Computed values

RPBE//rev-vdW-DF2 predicts that the TaN(10-11) surface reaction Ta(NH3)I3* → Ta(NH3)I2* + I* (ε phase, N-terminated slab) (remark: this method puts whole depositions too far uphill) has an energy change of the surface reaction, each species adsorbed on its own of -0.82 eV.
HSE06-D3(BJ)//r2SCAN+rVV10 predicts that the reaction O-[C4H12NSi]* + HfI4 → O-HfI3* + [C4H12NSi]I at a full inhibitor layer of bis(dimethylamino)dimethylsilane (bound by SiMe2(NMe2)2 + H* → SiC4H12N* + C2H7N; 1.7 per nm²) on a-HfO2 slab with 6.7 surface OH per nm² (1.19 nm² supercell) (remark: not checked against measurements; one patch of a glass that a learned potential made) has a ΔEr for forming the adsorbed products from the non-interacting reactants of -0.79 eV and a reaction energy between isolated reactants and isolated products of -0.27 eV.
optB88-vdW//rev-vdW-DF2 gives the H-transfer step from adsorbed HCO to the Mo(111) surface, HCO* → CO* + H* (remark: not checked against measurements) an energy change of the surface reaction, each species adsorbed on its own of -0.56 eV.
optB88-vdW//r2SCAN+rVV10 predicts that the reaction O-H* + Mo(C6H6)2 → O-Mo(C6H6)(C6H6·H)* on Cu native-oxide surrogate, Cu2O(100) with 5.6 bridging OH per square nanometer (1.43 nm² supercell) (remark: not checked against measurements; a structure isn't fully relaxed) has a ΔEr for forming the adsorbed products from the non-interacting reactants of -0.18 eV.
rev-vdW-DF2 predicts that the step from cyclo[C(CHCH)CCHCHCH]* and O* (initial state) to cyclo[C(CCH)CCHCHCH]* and OH* (final state) on the Ir(211) facet (remark: not checked against measurements) has an energy change of the surface reaction, each species adsorbed on its own of -0.05 eV.
RPBE//rev-vdW-DF2 gives the reaction SiH3Cl* → SiH2Cl* + H* on Si-terminated CoSi2(111) precovered with 16.1 Si per nm² (1.12 nm² cell) (remark: not checked against measurements) an energy change of the surface reaction, each species adsorbed on its own of -0.72 eV.
rev-vdW-DF2 gives the surface reaction MoOCl4_ads + H_ads → MoOCl3_ads + HCl_ads on Si-terminated Mo3Si(110) (remark: this method puts whole depositions too far uphill) an energy change of the surface reaction, each species adsorbed on its own of 0.41 eV.
r2SCAN+rVV10//rev-vdW-DF2 predicts that the reaction CH2CHCH* + O* → CHCHCH* + OH* on Rh(211) (remark: not checked against measurements; the slab's lower magnetic state isn't used) has an energy change of the surface reaction, each species adsorbed on its own of -0.51 eV.
r2SCAN+rVV10//rev-vdW-DF2 gives the H-transfer step from adsorbed Ru(C2H5)Cl3 to the Ru(0001) surface, Ru(C2H5)Cl3* → Ru(C2H4)Cl3* + H* (remark: this method puts whole depositions too far uphill) an energy change of the surface reaction, each species adsorbed on its own of -0.63 eV.
optB88-vdW//r2SCAN+rVV10 gives the reaction RuCp2 → C10H9Ru* + H* (by C-H scission; RuCp2 = bis(cyclopentadienyl)ruthenium) on bare NiAl(110) surface (0.92 nm² supercell) (remark: not checked against measurements) a reaction energy before product desorption, relative to the separated reactants, with the surface annealed of -0.40 eV.
optB88-vdW//r2SCAN+rVV10 gives the reaction IiPr → C9H15N2* + H* (by C-H scission; IiPr = 1,3-diisopropylimidazol-2-ylidene) on W(110) (clean surface) (1.13 nm² supercell) (remark: not checked against measurements) a ΔEr for forming the adsorbed products from the non-interacting reactants of -3.73 eV.
PBE0-D3(BJ) on r2SCAN+rVV10 geometries gives the reaction Sn-O + HF → Sn-F + H-O of one molecule with one Sn-O bond in SnO2 glass (one bond chosen for product stability, 1.97 Å long, coordination 5 O at the attacked Sn and 2 Sn at the leaving O, angle at that O 142°) (remark: the same calculation in r2SCAN+rVV10 missed its lab check on reaction energies; a learned potential made the glass; other bonds change too; the search is unsure in glasses with a metal; the molecule splits at another bond first; the attacked bond doesn't fully break) a reaction energy ΔE referenced to the isolated molecule and the bare glass, negative if favorable of -1.78 eV.
HSE06-D3(BJ)//r2SCAN+rVV10 predicts that the reaction Ge2H6(g) → GeH3* + GeH3* (dissociative adsorption; the two halves go to facing atoms of two dimer rows) at whichever two nearby dimer atoms give the lowest path (bare Si and bare Si) on adsorbate-free Si(001)-(2×1) (2.36 nm² surface cell) (remark: not checked against measurements; a state with two lone dangling bonds may have a lower, spin-polarized form) has an energy of reaction, from isolated reactants to product of -2.37 eV.
rev-vdW-DF2//r2SCAN+rVV10 gives the reaction [CHO2]* + MoCl5 → Cl* + [CHO2]MoCl4* at a full inhibitor layer of HCOOH (bound by HCOOH + OH* → CHO2* + H2O; 4.5 per nm²) on a-Al2O3 slab with 7.2 surface OH per nm² (1.11 nm² supercell) (remark: not checked against measurements; in the adsorbed product the ligand only bridges to the surface; one patch of a glass that a learned potential made; the slab has a lower form) a ΔEr for forming the adsorbed products from the non-interacting reactants of -0.33 eV.
rev-vdW-DF2 gives the elementary step Mo(NH2)Cl2* → Mo(HCl)(NH)Cl* on β-Mo2N(001) with Mo/N termination (remark: this method puts whole depositions too far uphill) an energy change of the surface reaction, each species adsorbed on its own of 1.73 eV.
optB88-vdW//rev-vdW-DF2 gives the surface reaction Ir(CH2CHCH2)(CH2CCH2)(a) → Ir(CH2CHCH2)(a) + CH2CCH2(a) over Si-terminated IrSi(011) (axes b < a < c) (remark: this method puts whole depositions too far uphill) an energy change of the surface reaction, each species adsorbed on its own of 0.31 eV.
r2SCAN+rVV10//rev-vdW-DF2 predicts that the reaction SiBr3CH3* → SiBr3* + CH3* on Si-terminated C54-TiSi2(111) (remark: not checked against measurements) has an energy change of the surface reaction, each species adsorbed on its own of -0.27 eV.
rev-vdW-DF2 on r2SCAN+rVV10 geometries gives the reaction Si-CH3 + NH3 → Si-NH2 + CH4 of one molecule with one Si-CH3 bond in hydrogenated amorphous silicon carbide (SiC:H) with 42% H (modelled as Si40C44H60) (at one 1.85 Å bond picked for a low transition state, with the attacked Si bonded to 4 C, and the leaving C to 3 H and 1 Si at angles of 105°, 111° and 116° to the bond) (remark: the same calculation in r2SCAN+rVV10 missed its lab check on reaction energies; the glass is a bond-switching model) a ΔEr (free gas + empty glass → reacted glass + free gaseous byproduct, < 0 if favorable) of -0.77 eV.
optB88-vdW//rev-vdW-DF2 gives the reaction CH3C(N)CH2O* + O* → CH3C(N)CHO* + OH* on Cu(111) (remark: not checked against measurements) an energy change of the surface reaction, each species adsorbed on its own of -0.39 eV.
RPBE//rev-vdW-DF2 gives the reaction Hf(NH2)Cl3* → Hf(HCl)(NH)Cl2* on Hf/N-terminated HfN(100) (remark: this method puts whole depositions too far uphill; the program warned about an electronic state) an energy change of the surface reaction, each species adsorbed on its own of 2.84 eV.
rev-vdW-DF2 gives the elementary step acac* + O* → CH3C(O)CHC(CH2)O* + OH* on the (111) surface of nickel (acac: acetylacetonate) (remark: not checked against measurements) an energy change of the surface reaction, each species adsorbed on its own of 0.17 eV.
rev-vdW-DF2 gives SiI3CH2CHCH2_ad → SiI2CH2CHCH2_ad + I_ad on RhSi(011) (MnP-type, Si-terminated, axes b < a < c) (remark: not checked against measurements) an energy change of the surface reaction, each species adsorbed on its own of -1.61 eV.
RPBE//rev-vdW-DF2 predicts that the reaction CH3CH2CH* → CH3CH2C* + H* on Al-terminated Al3Ta(110) (remark: not checked against measurements) has an energy change of the surface reaction, each species adsorbed on its own of 0.73 eV.
r2SCAN+rVV10//rev-vdW-DF2 predicts that the reaction Ti(C2H5)I3* → Ti(C2H4)I3* + H* on Al-terminated Al3Ti(110) (remark: this method puts whole depositions too far uphill; may include the slab's own magnetism) has an energy change of the surface reaction, each species adsorbed on its own of 0.41 eV.
RPBE//r2SCAN+rVV10 predicts that the reaction O-H* + Zr(NMe2)4 → O-Zr(NMe2)3* + HNMe2 (first ligand exchange) on hydroxylated monoclinic ZrO2(001), with 7.5 bridging OH per nm² (1.07 nm² cell) (remark: not checked against measurements; other bonds change too) has an energy of the separated products relative to the separated reactants of -0.73 eV and an E(adsorbed products) − E(separated reactants), before desorption of -0.26 eV.
HSE06-D3(BJ)//r2SCAN+rVV10 gives the reaction N (adatom) + Si (top layer) → N (top layer) + Si (adatom) (an adatom's exchange into the top layer) on clean Si(001)-2×1 with +3.0% in-plane biaxial strain (2.51 nm² surface cell) (remark: not checked against measurements; a bare dimer is flat rather than buckled in some state; its electronic state is in doubt; on this stretched face a flat dimer may be lower) a net energy change on reaction, ΔE of 0.73 eV.
RPBE//rev-vdW-DF2 gives SiH3(ads) → SiH2(ads) + H(ads) on Si-terminated PtSi(011) (axes b < a < c) (remark: not checked against measurements) an energy change of the surface reaction, each species adsorbed on its own of -0.11 eV.
rev-vdW-DF2//r2SCAN+rVV10 gives the reaction O-[C4H12NSi]* + MoO2Cl2 → O-MoOCl2(O[C4H12NSi])* at a full inhibitor layer of bis(dimethylamino)dimethylsilane (bound by SiMe2(NMe2)2 + H* → SiC4H12N* + C2H7N; 0.7 per nm²) on methylated amorphous SiO2 with 2.8 Si-CH3/nm² and 1.4 OH/nm² (model of SiOCH) (1.45 nm² supercell) (remark: not checked against measurements; one patch of a glass that a learned potential made; the slab may have a lower form) a ΔEr for forming the adsorbed products from the non-interacting reactants of -0.20 eV.
r2SCAN+rVV10//rev-vdW-DF2 predicts that the reaction SiH3Cl* → SiH3* + Cl* on Ni-terminated δ-Ni2Si(100) (axes b < a < c) (remark: not checked against measurements) has an energy change of the surface reaction, each species adsorbed on its own of -0.70 eV.
r2SCAN+rVV10 predicts that the reaction [C2H3O2]* + MoCl5 → Cl* + [C2H3O2]MoCl4* at a full inhibitor layer of acetic acid (bound by AcOH + OH* → C2H3O2* + H2O; 4.1 per nm²), less one molecule per cell, on amorphous TiO2 with 4.1 OH per nm² (1.46 nm² cell) (remark: not checked against measurements; one patch of a glass that a learned potential made; other bonds change too) has a ΔEr for forming the adsorbed products from the non-interacting reactants of -0.48 eV.
r2SCAN+rVV10 predicts that the reaction H* + H* → H2(g) (recombinative desorption) at neighbouring atoms of two dimers in one row (Ge-H and Ge-H) on H-terminated Ge(001)-(2×1) under +1.5% biaxial strain (2.64 nm² surface cell) (remark: not checked against measurements) has an overall reaction energy, products separated of 1.63 eV, a reaction energy with products still adsorbed of 1.58 eV and a desorption energy of the gaseous product of 0.05 eV.
optB88-vdW//rev-vdW-DF2 predicts that *CH3NH2 → *CH3NH + *H on the Ni/Si-terminated NiSi(111) facet (remark: not checked against measurements) has an energy change of the surface reaction, each species adsorbed on its own of -0.45 eV.